Simulation summary

crystal, space group, case, functional, result
Ca4Bi2Sb, I-42d, antimony-121 Mössbauer spectra, r2SCAN+rVV10, isomer shift against InSb (Sb) 1.10 mm/s; quadrupole coupling (Sb) -2.14 mm/s; field gradient Vzz (Sb) 4.88 ×10²¹ V/m²; field gradient's asymmetry (Sb) 0.00
KNaBeBr4, P21/m, -, r2SCAN+rVV10, mean Bader basin volume (K) 21.8 Å³; mean Bader basin volume (Na) 10.1 Å³; mean Bader basin volume (Be) 2.1 Å³; mean Bader basin volume (Br) 40.1 Å³
SnRuS, P2_1/c, ruthenium-99 Mössbauer spectra, r2SCAN meta-GGA, isomer shift against Ru metal (Ru) -0.44 mm/s; quadrupole coupling (Ru) 0.28 mm/s; field gradient Vzz (Ru) 3.62 ×10²¹ V/m²; field gradient's asymmetry (Ru) 0.98
In4B6O15, R3, -, r2SCAN meta-GGA, mean Bader charge (In) 2.05 e; mean Bader charge (B) 2.43 e; mean Bader charge (O) -1.52 e
InSn2Se4, I-42d, -, HSE06 hybrid DFT, calculated band gap 0.00 eV
Zr2Ir3Al, P6_3/mmc, -, r2SCAN meta-GGA, calculated band gap 0.00 eV
V2IrAl, F-43m, -, r2SCAN meta-GGA, colour CIELAB (L*) 79; colour CIELAB (a*) -3; colour CIELAB (b*) -4; colour CIELAB (C*) 5
CrPt2Si3, Pmc2_1, -, r2SCAN meta-GGA, mean Bader charge (Cr) 0.53 e; mean Bader charge (Pt) -1.23 e; mean Bader charge (Si) 0.65 e
ZrTaGa, Ima2, -, r2SCAN meta-GGA, states at the Fermi level per eV per atom of its element (Zr 4d) 0.52; states at the Fermi level per eV per atom of its element (Ta 5d) 0.50; states at the Fermi level per eV per atom of its element (Ga 4s) 0.008; states at the Fermi level per eV per atom of its element (Ga 4p) 0.12
SrCd2F6, P-31m, -, r2SCAN shifted to the HSE06 gap, refractive index at 589 nm (across c) 1.49; refractive index at 589 nm (along c) 1.47
Sr5P9, Fdd2, -, r2SCAN meta-GGA, volume 24.6 Å³ per atom
HfV6Ga6, Immm, -, r2SCAN meta-GGA, mean Bader basin volume (Hf) 15.6 Å³; mean Bader basin volume (V) 12.0 Å³; mean Bader basin volume (Ga) 19.0 Å³